First-principles data

amorphous InGaZnO4, O atom (bonded to 1 In, 1 Ga and 1 Zn; 3.45 Å from the defect) at an O vacancy (charge +2; the missing O was bonded to 1 Ga and 2 Zn; nearest metals Zn at 2.6 Å, Zn at 2.8 Å, Zn at 2.9 Å, Ga at 2.9 Å and Ga at 3.5 Å)
functional: DFT-r2SCAN
remark: not checked against measurements; a learned potential made the glass; without the cell's charged background, about 0.2 eV higher per unit of positive charge; with the core hole its sign may differ
initial-state contribution to the O 1s binding energy shift from the average over O atoms in the defect-free film: 0.21 eV
initial-state O 1s core-level binding energy shift relative to the same atom in the defect-free structure: 0.12 eV

In-Ga-Zn oxide (amorphous, 1:3:6 metal atomic ratio), O atom (neighbours Zn at 1.87 Å (which has 4 O), In at 2.05 Å (5 O), In at 2.07 Å (6 O); 2.4 Å from the defect) at interstitial H (charge -1; as H on metal; nearest metals Ga at 1.6 Å, Zn at 2.1 Å, In at 2.7 Å, Zn at 3.2 Å and Ga at 3.3 Å)
functional: DFT-r2SCAN
remark: not checked against measurements; a learned potential made the glass; usually not the lowest form at this charge; includes a lasting rearrangement of the glass; without the cell's charged background, about 0.2 eV higher per unit of positive charge; with the core hole its sign may differ
initial-state contribution to the O 1s binding energy shift from the average over O atoms in the defect-free film: -0.70 eV
initial-state O 1s core-level binding energy shift relative to the same atom in the defect-free structure: -0.92 eV

In-Ga-Zn oxide (amorphous, 4:2:3 metal atomic ratio), O atom (neighbours Ga at 1.87 Å (which has 5 O), Zn at 1.97 Å (4 O), In at 2.11 Å (6 O); 3.07 Å from the defect) at an O vacancy (charge 0; the missing O was bonded to 1 In, 1 Ga and 1 Zn; nearest metals In at 1.4 Å, Zn at 1.9 Å, Zn at 2.7 Å, Ga at 3.1 Å and In at 3.4 Å)
functional: DFT-r2SCAN
remark: not checked against measurements; a learned potential made the glass; with the core hole its sign may differ
initial-state contribution to the O 1s binding energy shift from the average over O atoms in the defect-free film: -0.77 eV
initial-state O 1s core-level binding energy shift relative to the same atom in the defect-free structure: -0.69 eV

In-Ga-Zn oxide (amorphous, 5:1:3 metal atomic ratio), O atom (bonded to 3 In and 1 Zn; 3.86 Å from the defect) at interstitial H (charge -1; as H on metal; nearest metals In at 1.9 Å, In at 2.1 Å, Ga at 2.2 Å, Zn at 3.0 Å and Zn at 3.1 Å)
functional: DFT-r2SCAN
remark: not checked against measurements; a learned potential made the glass; usually not the lowest form at this charge; without the cell's charged background, about 0.2 eV higher per unit of positive charge; with the core hole its sign may differ
initial-state contribution to the O 1s binding energy shift from the average over O atoms in the defect-free film: -0.09 eV
initial-state O 1s core-level binding energy shift relative to the same atom in the defect-free structure: -0.10 eV

amorphous In-Ga-Zn oxide (In:Ga:Zn = 2:1:1), O atom (bonded to 2 In, 1 Ga and 1 Zn; 3.94 Å from the defect) at an O vacancy (charge +2; the missing O was bonded to 1 In and 2 Ga; nearest metals In at 2.0 Å, Ga at 2.6 Å, Ga at 2.7 Å, Zn at 3.1 Å and Zn at 3.3 Å)
functional: DFT-r2SCAN
remark: not checked against measurements; a learned potential made the glass; without the cell's charged background, about 0.2 eV higher per unit of positive charge; with the core hole its sign may differ
initial-state contribution to the O 1s binding energy shift from the average over O atoms in the defect-free film: 0.20 eV
initial-state O 1s core-level binding energy shift relative to the same atom in the defect-free structure: -0.08 eV

amorphous In-Zn-O with In:Zn = 1:1, O atom (neighbours Zn at 1.96 Å (which has 4 O), Zn at 2.02 Å (4 O), In at 2.26 Å (5 O), In at 2.27 Å (6 O); 2.52 Å from the defect) at an O vacancy (charge +2; the missing O was bonded to 2 In and 1 Zn; nearest metals In at 2.1 Å, Zn at 2.2 Å, In at 2.3 Å, Zn at 2.9 Å and In at 2.9 Å)
functional: DFT-r2SCAN
remark: not checked against measurements; a learned potential made the glass; without the cell's charged background, about 0.2 eV higher per unit of positive charge; with the core hole its sign may differ
initial-state contribution to the O 1s binding energy shift from the average over O atoms in the defect-free film: 0.46 eV
initial-state O 1s core-level binding energy shift relative to the same atom in the defect-free structure: 0.69 eV

amorphous In-Zn-O with In:Zn = 1:3, O atom (bonded to 1 In and 3 Zn; 3.73 Å from the defect) at interstitial H (charge -1; as a hydroxyl; nearest metals Zn at 2.2 Å, In at 2.4 Å, Zn at 2.5 Å, In at 2.6 Å and Zn at 2.6 Å)
functional: DFT-r2SCAN
remark: not checked against measurements; a learned potential made the glass; it may ionize in a larger cell; metals trap two of the electrons, and in HSE06 such forms are almost never as stable as charge +1; includes a lasting rearrangement of the glass; without the cell's charged background, about 0.2 eV higher per unit of positive charge; with the core hole its sign may differ
initial-state contribution to the O 1s binding energy shift from the average over O atoms in the defect-free film: -0.03 eV
initial-state O 1s core-level binding energy shift relative to the same atom in the defect-free structure: -0.09 eV

amorphous Ga-Zn-O with Ga:Zn = 1:5, O atom (bonded to 1 Ga and 3 Zn; 3.68 Å from the defect) at interstitial H (charge -1; as a hydroxyl; nearest metals Zn at 2.5 Å, Zn at 2.6 Å, Zn at 2.7 Å, Zn at 3.0 Å and Zn at 3.0 Å)
functional: DFT-r2SCAN
remark: not checked against measurements; a learned potential made the glass; it may ionize in a larger cell; metals trap two of the electrons, and in HSE06 such forms are almost never as stable as charge +1; without the cell's charged background, about 0.2 eV higher per unit of positive charge; with the core hole its sign may differ
initial-state contribution to the O 1s binding energy shift from the average over O atoms in the defect-free film: 0.24 eV
initial-state O 1s core-level binding energy shift relative to the same atom in the defect-free structure: -0.14 eV